Relaxed structures from a DFT study of Sn at the (11-24)[1-100] symmetric tilt grain boundary in hcp Ru

They can include metastable forms and reference structures, such as a clean host or a free molecule. Learned potentials proposed many of the starting structures, and made any amorphous part.

A periodic cell (Ru119Sn), relaxed in r2SCAN with the first 20 atoms held:
120
Lattice="4.6836 -6.8859 0 4.6836 6.8859 0 0 0 25.7668" pbc="T T T"
Ru 4.286 -2.728 0
Ru 2.739 0.715 0
Ru 7.423 0.715 0
Ru 4.286 4.158 0
Ru 5.076 -5.179 1.162
Ru 1.949 -1.736 1.162
Ru 6.634 -1.736 1.162
Ru 5.076 1.707 1.162
Ru 4.274 -0.718 1.78
Ru 2.751 2.725 1.78
Ru 7.434 2.725 1.78
Ru 4.275 6.168 1.78
Ru 4.274 -0.718 23.987
Ru 2.751 2.725 23.987
Ru 7.434 2.725 23.987
Ru 4.275 6.168 23.987
Ru 5.076 -5.179 24.605
Ru 1.949 -1.736 24.605
Ru 6.634 -1.736 24.605
Ru 5.076 1.707 24.605
Ru 5.043 -3.055 2.612
Ru 1.982 0.386 2.614
Ru 6.665 0.387 2.61
Ru 5.043 3.831 2.613
Ru 4.254 -5.438 3.55
Ru 2.771 -1.994 3.551
Ru 7.453 -1.996 3.551
Ru 4.255 1.447 3.552
Ru 5.072 -0.932 4.326
Ru 1.952 2.511 4.327
Ru 6.635 2.515 4.325
Ru 5.072 5.955 4.324
Ru 4.298 -3.318 5.176
Ru 2.726 0.124 5.178
Ru 7.408 0.126 5.172
Ru 4.299 3.568 5.176
Ru 5.08 -5.692 5.994
Ru 1.945 -2.253 6.001
Ru 6.629 -2.248 5.993
Ru 5.079 1.189 5.999
Ru 4.29 -1.2 6.863
Ru 2.731 2.241 6.855
Ru 7.421 2.243 6.855
Ru 4.288 5.685 6.857
Ru 5.065 -3.575 7.676
Ru 1.958 -0.134 7.676
Ru 6.636 -0.131 7.663
Ru 5.066 3.31 7.677
Ru 4.302 -5.957 8.522
Ru 2.732 -2.517 8.532
Ru 7.414 -2.514 8.519
Ru 4.286 0.929 8.512
Ru 5.104 -1.443 9.317
Ru 1.914 2.004 9.319
Ru 6.606 1.992 9.303
Ru 5.103 5.434 9.3
Ru 4.326 -3.841 10.243
Ru 2.693 -0.391 10.243
Ru 7.413 -0.379 10.182
Ru 4.309 3.047 10.253
Ru 6.622 -2.789 11.021
Ru 5.061 0.713 11.002
Ru 5.085 -6.178 11.081
Ru 1.909 -2.722 11.09
Ru 4.234 -1.754 11.713
Ru 2.736 1.712 11.722
Ru 7.413 1.772 11.712
Ru 4.316 5.163 11.715
Ru 5.081 -4.191 12.884
Ru 1.931 -0.722 12.884
Sn 6.592 -0.71 12.884
Ru 5.067 2.71 12.884
Ru 2.739 1.714 14.043
Ru 4.236 -1.751 14.053
Ru 7.416 1.773 14.056
Ru 4.319 5.165 14.051
Ru 5.086 -6.177 14.686
Ru 6.625 -2.787 14.747
Ru 1.912 -2.721 14.678
Ru 5.061 0.714 14.767
Ru 4.327 -3.838 15.524
Ru 2.695 -0.388 15.524
Ru 4.31 3.048 15.515
Ru 7.415 -0.377 15.585
Ru 1.916 2.005 16.447
Ru 5.105 -1.441 16.452
Ru 6.608 1.993 16.464
Ru 5.104 5.436 16.468
Ru 4.303 -5.956 17.246
Ru 2.733 -2.516 17.235
Ru 7.416 -2.514 17.248
Ru 4.288 0.93 17.256
Ru 5.065 -3.573 18.09
Ru 1.96 -0.133 18.091
Ru 6.638 -0.13 18.104
Ru 5.065 3.312 18.088
Ru 4.292 -1.2 18.904
Ru 2.732 2.242 18.912
Ru 7.422 2.243 18.912
Ru 4.289 5.685 18.911
Ru 5.081 -5.69 19.773
Ru 1.947 -2.253 19.766
Ru 6.631 -2.247 19.774
Ru 5.079 1.191 19.768
Ru 4.301 -3.319 20.593
Ru 2.725 0.124 20.59
Ru 7.408 0.126 20.595
Ru 4.301 3.568 20.593
Ru 5.074 -0.932 21.441
Ru 1.953 2.511 21.441
Ru 6.636 2.515 21.442
Ru 5.074 5.955 21.443
Ru 4.255 -5.438 22.216
Ru 2.771 -1.994 22.217
Ru 7.454 -1.997 22.216
Ru 4.256 1.447 22.215
Ru 5.045 -3.055 23.154
Ru 1.982 0.387 23.154
Ru 6.665 0.388 23.157
Ru 5.045 3.831 23.154

A periodic cell (Ru119Sn), relaxed in r2SCAN with the first 20 atoms held:
120
Lattice="4.6836 -6.8859 0 4.6836 6.8859 0 0 0 25.7668" pbc="T T T"
Ru 4.286 -2.728 0
Ru 2.739 0.715 0
Ru 7.423 0.715 0
Ru 4.286 4.158 0
Ru 5.076 -5.179 1.162
Ru 1.949 -1.736 1.162
Ru 6.634 -1.736 1.162
Ru 5.076 1.707 1.162
Ru 4.274 -0.718 1.78
Ru 2.751 2.725 1.78
Ru 7.434 2.725 1.78
Ru 4.275 6.168 1.78
Ru 4.274 -0.718 23.987
Ru 2.751 2.725 23.987
Ru 7.434 2.725 23.987
Ru 4.275 6.168 23.987
Ru 5.076 -5.179 24.605
Ru 1.949 -1.736 24.605
Ru 6.634 -1.736 24.605
Ru 5.076 1.707 24.605
Ru 5.046 -3.055 2.616
Ru 1.986 0.39 2.614
Ru 6.67 0.391 2.611
Ru 5.046 3.834 2.613
Ru 4.261 -5.432 3.55
Ru 2.777 -1.992 3.549
Ru 7.461 -1.995 3.552
Ru 4.265 1.451 3.551
Ru 5.085 -0.937 4.337
Ru 1.961 2.511 4.328
Ru 6.646 2.506 4.339
Ru 5.084 5.957 4.324
Ru 4.314 -3.316 5.183
Ru 2.738 0.126 5.176
Ru 7.421 0.123 5.18
Ru 4.315 3.571 5.179
Ru 5.091 -5.693 6.001
Ru 1.958 -2.247 5.993
Ru 6.644 -2.247 5.998
Ru 5.095 1.194 6.002
Ru 4.315 5.694 6.845
Ru 4.308 -1.19 6.852
Ru 2.75 2.249 6.854
Ru 7.437 2.247 6.856
Ru 5.093 -3.565 7.689
Ru 1.977 -0.122 7.685
Ru 6.664 -0.136 7.69
Ru 5.089 3.312 7.69
Ru 4.325 -5.951 8.538
Ru 2.757 -2.514 8.516
Ru 7.431 -2.504 8.493
Ru 4.315 0.951 8.525
Ru 5.126 -1.428 9.288
Ru 1.943 1.967 9.322
Ru 6.638 2.009 9.312
Ru 5.13 5.43 9.293
Ru 4.313 -3.832 10.245
Ru 2.703 -0.415 10.2
Ru 7.444 -0.358 10.195
Ru 4.388 3.038 10.257
Ru 5.125 -6.147 11.105
Ru 1.949 -2.748 11.088
Ru 5.139 0.702 11.086
Sn 6.689 -2.813 11.319
Ru 4.253 -1.651 11.736
Ru 2.831 1.584 11.736
Ru 7.438 1.722 11.72
Ru 4.4 5.252 11.739
Ru 1.968 -0.749 12.843
Ru 5.099 2.712 12.895
Ru 5.015 -4.213 12.981
Ru 6.604 -0.639 12.974
Ru 4.266 -1.734 14.066
Ru 2.692 1.74 14.056
Ru 7.394 1.731 14.065
Ru 4.237 5.155 14.06
Ru 5.066 -6.197 14.703
Ru 1.914 -2.739 14.684
Ru 6.595 -2.738 14.721
Ru 5.058 0.704 14.697
Ru 4.29 -3.848 15.545
Ru 2.681 -0.393 15.501
Ru 7.359 -0.396 15.541
Ru 4.293 3.037 15.522
Ru 5.088 5.424 16.449
Ru 5.083 -1.448 16.468
Ru 1.894 1.991 16.466
Ru 6.572 1.99 16.461
Ru 4.276 -5.968 17.241
Ru 2.707 -2.518 17.236
Ru 7.393 -2.521 17.24
Ru 4.267 0.922 17.24
Ru 5.046 -3.577 18.092
Ru 1.939 -0.134 18.088
Ru 6.622 -0.132 18.094
Ru 5.044 3.31 18.086
Ru 4.271 -1.205 18.909
Ru 2.718 2.24 18.909
Ru 7.403 2.239 18.906
Ru 4.273 5.682 18.906
Ru 5.065 -5.697 19.769
Ru 1.931 -2.252 19.77
Ru 6.616 -2.251 19.774
Ru 5.064 1.195 19.77
Ru 4.289 -3.323 20.59
Ru 2.712 0.12 20.588
Ru 7.397 0.122 20.591
Ru 4.289 3.564 20.588
Ru 5.063 -0.933 21.441
Ru 1.943 2.509 21.441
Ru 6.627 2.508 21.439
Ru 5.063 5.952 21.439
Ru 4.248 -5.441 22.214
Ru 2.763 -2 22.214
Ru 7.447 -1.999 22.215
Ru 4.248 1.443 22.213
Ru 5.041 -3.055 23.155
Ru 1.978 0.387 23.155
Ru 6.661 0.387 23.155
Ru 5.041 3.831 23.155

A periodic cell (Ru119Sn), relaxed in r2SCAN with the first 20 atoms held:
120
Lattice="4.6836 -6.8859 0 4.6836 6.8859 0 0 0 25.7668" pbc="T T T"
Ru 4.286 -2.728 0
Ru 2.739 0.715 0
Ru 7.423 0.715 0
Ru 4.286 4.158 0
Ru 5.076 -5.179 1.162
Ru 1.949 -1.736 1.162
Ru 6.634 -1.736 1.162
Ru 5.076 1.707 1.162
Ru 4.274 -0.718 1.78
Ru 2.751 2.725 1.78
Ru 7.434 2.725 1.78
Ru 4.275 6.168 1.78
Ru 4.274 -0.718 23.987
Ru 2.751 2.725 23.987
Ru 7.434 2.725 23.987
Ru 4.275 6.168 23.987
Ru 5.076 -5.179 24.605
Ru 1.949 -1.736 24.605
Ru 6.634 -1.736 24.605
Ru 5.076 1.707 24.605
Ru 5.044 -3.053 2.611
Ru 1.983 0.39 2.611
Ru 6.666 0.392 2.611
Ru 5.043 3.834 2.612
Ru 4.254 -5.434 3.548
Ru 2.77 -1.992 3.553
Ru 7.456 -1.987 3.551
Ru 4.259 1.45 3.553
Ru 5.076 -0.925 4.324
Ru 1.955 2.517 4.322
Ru 6.636 2.518 4.324
Ru 5.075 5.961 4.326
Ru 4.3 -3.311 5.175
Ru 2.728 0.13 5.172
Ru 7.412 0.121 5.185
Ru 4.301 3.572 5.18
Ru 5.082 -5.681 5.995
Ru 1.953 -2.241 5.997
Ru 6.629 -2.244 5.998
Ru 5.08 1.204 6.001
Ru 2.742 2.254 6.836
Ru 4.289 -1.191 6.859
Ru 7.425 2.253 6.852
Ru 4.297 5.698 6.861
Ru 5.055 -3.56 7.665
Ru 1.964 -0.12 7.676
Ru 6.646 -0.119 7.682
Ru 5.079 3.322 7.654
Ru 4.297 -5.955 8.537
Ru 2.738 -2.509 8.546
Ru 7.419 -2.511 8.529
Ru 4.294 0.941 8.536
Ru 5.096 -1.426 9.303
Ru 1.907 2.018 9.263
Ru 6.606 2.011 9.302
Ru 5.116 5.461 9.325
Ru 2.726 -0.439 10.207
Ru 4.366 3.109 10.165
Ru 4.335 -3.823 10.263
Ru 7.41 -0.342 10.254
Ru 6.585 -2.646 11.028
Ru 4.995 -6.22 11.06
Ru 1.922 -2.723 11.116
Ru 5.148 0.682 11.056
Ru 4.295 -1.714 11.721
Sn 2.731 1.749 11.724
Ru 7.416 1.765 11.728
Ru 4.262 5.147 11.717
Ru 5.09 -4.159 12.934
Ru 6.639 -0.734 12.902
Ru 1.937 -0.733 12.951
Ru 5.086 2.737 12.954
Ru 4.283 -1.727 14.057
Ru 7.424 1.716 14.056
Ru 4.29 5.152 14.054
Ru 2.725 1.71 14.175
Ru 5.082 -6.197 14.694
Ru 1.936 -2.751 14.683
Ru 6.611 -2.732 14.694
Ru 5.098 0.697 14.674
Ru 4.315 -3.85 15.534
Ru 2.693 -0.425 15.541
Ru 7.389 -0.408 15.522
Ru 4.341 3.04 15.548
Ru 5.106 -1.465 16.457
Ru 1.902 1.979 16.494
Ru 6.601 1.973 16.46
Ru 5.106 5.426 16.462
Ru 4.288 -5.975 17.243
Ru 2.727 -2.533 17.245
Ru 7.41 -2.529 17.242
Ru 4.297 0.914 17.241
Ru 5.059 -3.584 18.088
Ru 1.956 -0.144 18.097
Ru 6.636 -0.144 18.088
Ru 5.067 3.3 18.089
Ru 4.286 -1.206 18.912
Ru 2.736 2.23 18.918
Ru 7.417 2.231 18.911
Ru 4.287 5.675 18.909
Ru 5.078 -5.697 19.776
Ru 1.946 -2.257 19.775
Ru 6.629 -2.257 19.773
Ru 5.077 1.187 19.774
Ru 4.3 -3.328 20.59
Ru 2.722 0.115 20.593
Ru 7.407 0.116 20.59
Ru 4.3 3.56 20.592
Ru 5.072 -0.939 21.44
Ru 1.952 2.505 21.442
Ru 6.635 2.504 21.44
Ru 5.072 5.946 21.439
Ru 4.254 -5.446 22.215
Ru 2.769 -2.003 22.217
Ru 7.453 -2.003 22.216
Ru 4.255 1.44 22.216
Ru 5.045 -3.056 23.157
Ru 1.98 0.386 23.156
Ru 6.664 0.386 23.155
Ru 5.045 3.829 23.156

A periodic cell (Ru119Sn), relaxed in r2SCAN with the first 20 atoms held:
120
Lattice="4.6836 -6.8859 0 4.6836 6.8859 0 0 0 25.7668" pbc="T T T"
Ru 4.286 -2.728 0
Ru 2.739 0.715 0
Ru 7.423 0.715 0
Ru 4.286 4.158 0
Ru 5.076 -5.179 1.162
Ru 1.949 -1.736 1.162
Ru 6.634 -1.736 1.162
Ru 5.076 1.707 1.162
Ru 4.274 -0.718 1.78
Ru 2.751 2.725 1.78
Ru 7.434 2.725 1.78
Ru 4.275 6.168 1.78
Ru 4.274 -0.718 23.987
Ru 2.751 2.725 23.987
Ru 7.434 2.725 23.987
Ru 4.275 6.168 23.987
Ru 5.076 -5.179 24.605
Ru 1.949 -1.736 24.605
Ru 6.634 -1.736 24.605
Ru 5.076 1.707 24.605
Ru 5.044 -3.054 2.61
Ru 1.979 0.392 2.615
Ru 6.665 0.387 2.616
Ru 5.046 3.826 2.624
Ru 4.259 -5.438 3.552
Ru 2.772 -1.986 3.553
Ru 7.452 -1.986 3.558
Ru 4.252 1.454 3.556
Ru 5.083 -0.925 4.314
Ru 1.955 2.515 4.336
Ru 6.638 2.516 4.338
Ru 5.074 5.957 4.328
Ru 4.303 -3.309 5.178
Ru 2.708 0.13 5.171
Ru 7.418 0.128 5.162
Ru 4.299 3.57 5.191
Ru 5.08 -5.678 6.013
Ru 1.945 -2.245 6.007
Ru 6.631 -2.237 6.011
Ru 5.08 1.188 6.019
Ru 4.263 -1.172 6.784
Ru 2.719 2.259 6.864
Ru 7.436 2.271 6.873
Ru 4.293 5.695 6.865
Ru 6.687 -0.079 7.643
Ru 5.078 -3.618 7.663
Ru 1.964 -0.124 7.702
Ru 5.084 3.344 7.707
Ru 7.464 -2.549 8.536
Ru 4.27 1.011 8.512
Ru 4.29 -5.959 8.564
Ru 2.689 -2.537 8.552
Sn 5.124 -1.425 9.31
Ru 1.917 1.984 9.335
Ru 6.593 1.978 9.335
Ru 5.109 5.443 9.336
Ru 4.302 -3.876 10.317
Ru 2.67 -0.385 10.303
Ru 7.45 -0.363 10.319
Ru 4.337 3.045 10.286
Ru 5.103 -6.192 11.118
Ru 1.93 -2.731 11.122
Ru 6.666 -2.781 11.202
Ru 5.107 0.718 11.181
Ru 2.754 1.726 11.746
Ru 4.303 5.161 11.749
Ru 4.307 -1.711 11.779
Ru 7.408 1.746 11.754
Ru 5.083 -4.182 12.903
Ru 1.937 -0.721 12.924
Ru 6.641 -0.724 12.93
Ru 5.084 2.717 12.895
Ru 4.269 -1.737 14.078
Ru 2.731 1.715 14.071
Ru 7.421 1.716 14.073
Ru 4.289 5.166 14.07
Ru 5.091 -6.184 14.689
Ru 1.93 -2.743 14.678
Ru 6.618 -2.741 14.673
Ru 5.088 0.699 14.678
Ru 4.323 -3.85 15.523
Ru 2.698 -0.403 15.526
Ru 7.381 -0.409 15.524
Ru 4.318 3.038 15.518
Ru 5.113 -1.464 16.456
Ru 1.911 1.982 16.463
Ru 6.594 1.981 16.46
Ru 5.11 5.426 16.462
Ru 4.292 -5.967 17.237
Ru 2.728 -2.525 17.235
Ru 7.412 -2.525 17.235
Ru 4.292 0.918 17.234
Ru 5.065 -3.58 18.088
Ru 1.957 -0.139 18.088
Ru 6.641 -0.136 18.089
Ru 5.063 3.307 18.086
Ru 4.287 -1.208 18.903
Ru 2.736 2.236 18.906
Ru 7.418 2.235 18.905
Ru 4.287 5.678 18.906
Ru 5.078 -5.697 19.77
Ru 1.946 -2.255 19.768
Ru 6.63 -2.253 19.769
Ru 5.077 1.189 19.769
Ru 4.3 -3.325 20.587
Ru 2.724 0.118 20.587
Ru 7.407 0.119 20.588
Ru 4.301 3.561 20.587
Ru 5.072 -0.937 21.438
Ru 1.953 2.506 21.438
Ru 6.636 2.506 21.438
Ru 5.072 5.949 21.439
Ru 4.255 -5.444 22.214
Ru 2.771 -2.001 22.214
Ru 7.454 -2.002 22.214
Ru 4.255 1.442 22.213
Ru 5.044 -3.056 23.154
Ru 1.981 0.388 23.155
Ru 6.664 0.387 23.154
Ru 5.044 3.83 23.155

A periodic cell (Ru119Sn), relaxed in r2SCAN with the first 20 atoms held:
120
Lattice="4.6836 -6.8859 0 4.6836 6.8859 0 0 0 25.7668" pbc="T T T"
Ru 4.286 -2.728 0
Ru 2.739 0.715 0
Ru 7.423 0.715 0
Ru 4.286 4.158 0
Ru 5.076 -5.179 1.162
Ru 1.949 -1.736 1.162
Ru 6.634 -1.736 1.162
Ru 5.076 1.707 1.162
Ru 4.274 -0.718 1.78
Ru 2.751 2.725 1.78
Ru 7.434 2.725 1.78
Ru 4.275 6.168 1.78
Ru 4.274 -0.718 23.987
Ru 2.751 2.725 23.987
Ru 7.434 2.725 23.987
Ru 4.275 6.168 23.987
Ru 5.076 -5.179 24.605
Ru 1.949 -1.736 24.605
Ru 6.634 -1.736 24.605
Ru 5.076 1.707 24.605
Ru 5.046 -3.052 2.611
Ru 1.983 0.391 2.611
Ru 6.668 0.389 2.61
Ru 5.044 3.834 2.609
Ru 4.261 -5.437 3.557
Ru 2.773 -2.001 3.558
Ru 7.458 -1.997 3.552
Ru 4.255 1.447 3.553
Ru 5.078 -0.932 4.329
Ru 1.96 2.509 4.33
Ru 6.639 2.509 4.331
Ru 5.075 5.955 4.332
Ru 4.306 -3.317 5.185
Ru 2.732 0.122 5.178
Ru 7.417 0.122 5.169
Ru 4.307 3.568 5.184
Ru 5.09 -5.692 5.991
Ru 1.951 -2.245 6
Ru 6.639 -2.244 5.997
Ru 5.075 1.202 5.994
Ru 4.297 -1.194 6.865
Ru 7.43 2.242 6.865
Ru 2.744 2.251 6.881
Ru 4.297 5.691 6.863
Ru 6.634 -0.105 7.63
Ru 5.087 -3.557 7.685
Ru 1.974 -0.124 7.679
Ru 5.059 3.319 7.68
Ru 4.334 -5.927 8.497
Ru 7.428 -2.561 8.519
Ru 2.757 -2.496 8.544
Ru 4.31 0.925 8.552
Ru 5.078 -1.473 9.324
Ru 1.922 1.983 9.34
Ru 6.597 2.056 9.292
Ru 5.156 5.408 9.307
Sn 7.402 -0.378 10.241
Ru 4.35 -3.838 10.271
Ru 2.713 -0.4 10.266
Ru 4.339 3.04 10.267
Ru 5.144 -6.164 11.138
Ru 1.942 -2.725 11.11
Ru 5.04 0.698 11.149
Ru 6.64 -2.785 11.25
Ru 4.287 -1.731 11.744
Ru 2.757 1.7 11.732
Ru 7.415 1.81 11.755
Ru 4.329 5.111 11.761
Ru 5.073 -4.179 12.895
Ru 1.953 -0.732 12.909
Ru 5.086 2.731 12.895
Ru 6.611 -0.695 13
Ru 4.276 -1.719 14.072
Ru 2.726 1.721 14.065
Ru 7.408 1.713 14.064
Ru 4.26 5.173 14.076
Ru 5.083 -6.186 14.675
Ru 1.925 -2.739 14.685
Ru 6.603 -2.743 14.68
Ru 5.071 0.709 14.682
Ru 4.312 -3.849 15.519
Ru 2.693 -0.401 15.523
Ru 4.315 3.044 15.52
Ru 7.377 -0.402 15.55
Ru 5.099 -1.458 16.462
Ru 1.903 1.985 16.461
Ru 6.585 1.985 16.458
Ru 5.104 5.429 16.46
Ru 4.287 -5.965 17.235
Ru 2.723 -2.523 17.238
Ru 7.404 -2.526 17.237
Ru 4.284 0.922 17.238
Ru 5.057 -3.577 18.084
Ru 1.951 -0.136 18.088
Ru 6.632 -0.138 18.09
Ru 5.058 3.31 18.088
Ru 4.282 -1.205 18.907
Ru 2.728 2.237 18.906
Ru 7.411 2.238 18.906
Ru 4.281 5.68 18.905
Ru 5.073 -5.695 19.769
Ru 1.941 -2.252 19.77
Ru 6.625 -2.254 19.771
Ru 5.073 1.193 19.771
Ru 4.297 -3.324 20.587
Ru 2.719 0.12 20.587
Ru 7.403 0.12 20.588
Ru 4.296 3.563 20.588
Ru 5.069 -0.936 21.438
Ru 1.949 2.507 21.438
Ru 6.633 2.506 21.438
Ru 5.069 5.95 21.438
Ru 4.252 -5.443 22.213
Ru 2.768 -2 22.214
Ru 7.451 -2 22.214
Ru 4.252 1.442 22.214
Ru 5.044 -3.056 23.154
Ru 1.979 0.388 23.156
Ru 6.663 0.387 23.155
Ru 5.043 3.83 23.155

A slab (Ru119Sn, net moment 4.2 μB), relaxed in r2SCAN with the first 20 atoms held:
120
Lattice="4.6836 -6.8859 0 4.6836 6.8859 0 0 0 37.31" pbc="T T F"
Ru 4.282 -0.715 16.455
Ru 2.748 2.728 16.455
Ru 7.431 2.728 16.455
Ru 4.282 6.171 16.455
Ru 5.079 -5.176 17.073
Ru 1.951 -1.733 17.073
Ru 6.635 -1.733 17.073
Ru 5.079 1.71 17.073
Ru 4.288 -2.728 18.237
Ru 2.741 0.715 18.237
Ru 7.425 0.715 18.237
Ru 4.289 4.158 18.237
Ru 5.077 -5.18 19.399
Ru 1.953 -1.737 19.399
Ru 6.638 -1.737 19.399
Ru 5.076 1.706 19.399
Ru 4.279 -0.718 20.015
Ru 2.751 2.725 20.015
Ru 7.434 2.725 20.015
Ru 4.279 6.168 20.015
Sn 6.546 -0.701 5.4
Ru 4.239 -1.762 6.471
Ru 2.732 1.715 6.486
Ru 7.45 1.752 6.459
Ru 4.308 5.177 6.468
Ru 1.95 -2.764 7.249
Ru 6.66 -2.774 7.241
Ru 5.023 0.704 7.25
Ru 5.071 -6.191 7.279
Ru 4.341 -3.804 7.979
Ru 2.719 -0.377 7.972
Ru 4.298 3.093 7.975
Ru 7.426 -0.356 8.058
Ru 5.082 -1.441 8.842
Ru 6.627 1.993 8.845
Ru 1.944 2 8.868
Ru 5.081 5.457 8.864
Ru 4.303 -5.94 9.718
Ru 2.738 -2.518 9.69
Ru 7.414 -2.499 9.703
Ru 4.287 0.934 9.711
Ru 5.075 -3.569 10.54
Ru 1.958 -0.136 10.54
Ru 5.073 3.308 10.527
Ru 6.635 -0.135 10.553
Ru 4.298 -1.19 11.355
Ru 2.736 2.251 11.367
Ru 7.414 2.254 11.361
Ru 4.295 5.693 11.366
Ru 5.09 -5.692 12.219
Ru 1.944 -2.251 12.21
Ru 6.627 -2.247 12.219
Ru 5.087 1.199 12.216
Ru 4.302 -3.311 13.049
Ru 2.728 0.13 13.051
Ru 7.412 0.135 13.057
Ru 4.302 3.577 13.054
Ru 5.074 -0.923 13.898
Ru 1.956 2.519 13.899
Ru 6.637 2.52 13.898
Ru 5.077 5.964 13.896
Ru 4.259 -5.428 14.679
Ru 2.771 -1.986 14.676
Ru 7.454 -1.986 14.677
Ru 4.26 1.455 14.676
Ru 5.048 -3.056 15.61
Ru 1.982 0.386 15.612
Ru 6.666 0.385 15.611
Ru 5.048 3.829 15.612
Ru 5.047 -3.056 20.857
Ru 1.984 0.386 20.859
Ru 6.666 0.388 20.855
Ru 5.046 3.831 20.856
Ru 4.258 -5.437 21.797
Ru 2.772 -1.99 21.793
Ru 7.454 -1.992 21.796
Ru 4.261 1.451 21.798
Ru 5.075 -0.931 22.579
Ru 1.955 2.513 22.578
Ru 6.638 2.514 22.576
Ru 5.075 5.956 22.573
Ru 4.302 -3.316 23.422
Ru 2.727 0.13 23.426
Ru 7.407 0.127 23.427
Ru 4.303 3.569 23.424
Ru 5.083 -5.682 24.245
Ru 1.946 -2.244 24.245
Ru 6.627 -2.237 24.247
Ru 5.084 1.195 24.252
Ru 4.297 -1.2 25.114
Ru 2.732 2.25 25.113
Ru 7.42 2.248 25.107
Ru 4.291 5.69 25.105
Ru 5.075 -3.588 25.938
Ru 1.952 -0.127 25.932
Ru 5.079 3.304 25.926
Ru 6.637 -0.132 25.95
Ru 4.29 -5.963 26.77
Ru 2.722 -2.503 26.768
Ru 7.416 -2.507 26.777
Ru 4.303 0.926 26.769
Ru 5.084 -1.443 27.615
Ru 1.95 2.021 27.621
Ru 6.632 1.992 27.606
Ru 5.084 5.436 27.589
Ru 4.275 -3.847 28.431
Ru 2.739 -0.371 28.442
Ru 4.287 3.048 28.433
Ru 7.389 -0.37 28.514
Ru 5.046 -6.193 29.303
Ru 1.958 -2.73 29.321
Ru 6.659 -2.749 29.3
Ru 5.083 0.689 29.274
Ru 4.27 -1.762 30.032
Ru 7.38 1.795 30.036
Ru 4.349 5.173 29.98
Ru 2.736 1.762 30.082
Ru 5.099 -4.111 30.783
Ru 1.96 -0.636 30.808
Ru 5.075 2.751 30.789

A slab (Ru119Sn, net moment 6.5 μB), relaxed in r2SCAN with the first 20 atoms held:
120
Lattice="4.6836 -6.8859 0 4.6836 6.8859 0 0 0 37.31" pbc="T T F"
Ru 4.282 -0.715 16.455
Ru 2.748 2.728 16.455
Ru 7.431 2.728 16.455
Ru 4.282 6.171 16.455
Ru 5.079 -5.176 17.073
Ru 1.951 -1.733 17.073
Ru 6.635 -1.733 17.073
Ru 5.079 1.71 17.073
Ru 4.288 -2.728 18.237
Ru 2.741 0.715 18.237
Ru 7.425 0.715 18.237
Ru 4.289 4.158 18.237
Ru 5.077 -5.18 19.399
Ru 1.953 -1.737 19.399
Ru 6.638 -1.737 19.399
Ru 5.076 1.706 19.399
Ru 4.279 -0.718 20.015
Ru 2.751 2.725 20.015
Ru 7.434 2.725 20.015
Ru 4.279 6.168 20.015
Ru 4.288 -1.723 6.493
Ru 2.744 1.719 6.493
Ru 7.428 1.719 6.493
Ru 4.288 5.163 6.493
Ru 5.06 -6.206 7.265
Ru 1.971 -2.763 7.265
Ru 6.654 -2.763 7.265
Ru 5.06 0.68 7.265
Ru 4.314 -3.808 7.983
Ru 2.716 -0.365 7.981
Ru 7.399 -0.365 7.981
Ru 4.314 3.078 7.983
Ru 5.087 -1.439 8.863
Ru 1.945 2.004 8.863
Ru 6.628 2.004 8.863
Ru 5.087 5.447 8.863
Ru 4.294 -5.951 9.701
Ru 2.737 -2.508 9.701
Ru 7.42 -2.508 9.701
Ru 4.294 0.935 9.701
Ru 5.073 -3.574 10.541
Ru 1.958 -0.131 10.541
Ru 6.641 -0.131 10.541
Ru 5.073 3.312 10.541
Ru 4.296 -1.192 11.364
Ru 2.735 2.251 11.364
Ru 7.419 2.251 11.364
Ru 4.296 5.694 11.364
Ru 5.087 -5.692 12.215
Ru 1.944 -2.248 12.214
Ru 6.628 -2.248 12.215
Ru 5.087 1.194 12.214
Ru 4.302 -3.312 13.053
Ru 2.729 0.131 13.053
Ru 7.412 0.131 13.053
Ru 4.302 3.574 13.053
Ru 5.075 -0.923 13.898
Ru 1.955 2.52 13.898
Ru 6.639 2.52 13.898
Ru 5.075 5.963 13.898
Ru 4.259 -5.429 14.676
Ru 2.771 -1.987 14.676
Ru 7.455 -1.987 14.677
Ru 4.26 1.457 14.677
Ru 5.048 -3.056 15.612
Ru 1.982 0.387 15.612
Ru 6.666 0.386 15.612
Ru 5.048 3.83 15.612
Ru 5.048 -3.056 20.857
Ru 1.984 0.385 20.858
Ru 6.667 0.389 20.854
Ru 5.047 3.831 20.856
Ru 4.26 -5.437 21.794
Ru 2.774 -1.99 21.794
Ru 7.455 -1.993 21.795
Ru 4.262 1.449 21.797
Ru 5.076 -0.933 22.578
Ru 1.959 2.512 22.578
Ru 6.639 2.515 22.573
Ru 5.077 5.956 22.574
Ru 4.305 -3.316 23.425
Ru 2.729 0.126 23.427
Ru 7.41 0.129 23.423
Ru 4.304 3.57 23.422
Ru 5.088 -5.682 24.241
Ru 1.948 -2.247 24.248
Ru 6.634 -2.238 24.244
Ru 5.087 1.199 24.248
Ru 4.301 -1.197 25.116
Ru 2.738 2.246 25.11
Ru 7.42 2.249 25.105
Ru 4.293 5.689 25.107
Ru 5.08 -3.583 25.939
Ru 1.958 -0.131 25.935
Ru 6.635 -0.135 25.934
Ru 5.08 3.303 25.935
Ru 4.301 -5.955 26.757
Ru 2.73 -2.512 26.772
Ru 7.414 -2.507 26.784
Ru 4.303 0.927 26.762
Ru 5.085 -1.439 27.617
Ru 1.952 2.01 27.611
Ru 6.639 1.995 27.613
Ru 5.082 5.444 27.593
Ru 4.294 -3.834 28.448
Ru 7.425 -0.368 28.436
Ru 4.288 3.067 28.449
Ru 2.747 -0.387 28.457
Ru 5.06 -6.191 29.292
Ru 6.658 -2.777 29.312
Ru 1.957 -2.735 29.318
Ru 5.053 0.702 29.266
Ru 4.352 5.169 30.022
Ru 4.274 -1.755 30.058
Ru 2.731 1.739 30.066
Ru 7.396 1.815 30.073
Ru 5.103 -4.164 30.806
Ru 1.947 -0.636 30.823
Ru 5.073 2.773 30.818
Sn 6.622 -0.663 31.144
